Calculated properties

SevenNet-l3i5 (machine-learned potential) gives Al2Si2O7 (P2_1/c, #14) a lowest optical phonon at the zone centre (negative if imaginary) of 135.1 cm⁻¹.
SevenNet-l3i5 (machine-learned potential) predicts that Ni5V (C2/m, #12) has a lowest optical phonon at the zone centre (negative if imaginary) of 156.3 cm⁻¹.
PET-OMat-S (machine-learned potential) gives InPd2Sr (P6_3/mmc, #194) a lowest optical phonon at the zone centre (negative if imaginary) of 37.92 cm⁻¹.
GGA-PBEsol predicts that Cu3AgNi (R3m, #160) has a lowest optical phonon at the zone centre (negative if imaginary) of 60.81 cm⁻¹.
EAM (force field) predicts that Pt3Mg5 (I4/mcm, #140) (remark: doubtful: it relaxed to a cell whose proportions differ from the given one's by over 8%) has a lowest optical phonon at the zone centre (negative if imaginary) of -27.40 cm⁻¹.
PET-MAD-S 1.6 (machine-learned potential) gives Ga2Pd2ScLa (P-3m1, #164) a lowest optical phonon at the zone centre (negative if imaginary) of 65.27 cm⁻¹.
PET-OMat-S (machine-learned potential) predicts that Au4Ti3 (I4/mmm, #139) has a lowest optical phonon at the zone centre (negative if imaginary) of 60.58 cm⁻¹.
MACE-MPA-0 (machine-learned potential) gives Ti3CN2 (P4/nmm, #129) a lowest optical phonon at the zone centre (negative if imaginary) of 129.1 cm⁻¹.
PET-OMat-S (machine-learned potential) gives NaIBr3 (P-1, #2) a lowest optical phonon at the zone centre (negative if imaginary) of 27.29 cm⁻¹.
PET-OMAD-S (machine-learned potential) gives ZnCu2La3 (P4/mmm, #123) a lowest optical phonon at the zone centre (negative if imaginary) of 44.67 cm⁻¹.
GGA-PBEsol predicts that Cu2AgPt (P4/mmm, #123) has a lowest optical phonon at the zone centre (negative if imaginary) of 96.85 cm⁻¹.
SevenNet-0 (machine-learned potential) predicts that Ir4BaGe6 (I-42m, #121) has a lowest optical phonon at the zone centre (negative if imaginary) of 49.04 cm⁻¹.
GGA-PBEsol predicts that AlRuCrHf (F-43m, #216) has a lowest optical phonon at the zone centre (negative if imaginary) of 194.4 cm⁻¹.
PET-OMAD-S (machine-learned potential) gives Au5Ta (P4/mmm, #123) a lowest optical phonon at the zone centre (negative if imaginary) of 41.85 cm⁻¹.
GGA-PBEsol gives ordered Sn0.4Ge0.2Si0.4 (C2/m, #12) a lowest optical phonon at the zone centre (negative if imaginary) of 34.17 cm⁻¹.
GGA-PBEsol gives NiSiSe (Pca21) a lowest optical phonon at the zone centre (negative if imaginary) of 122.3 cm⁻¹.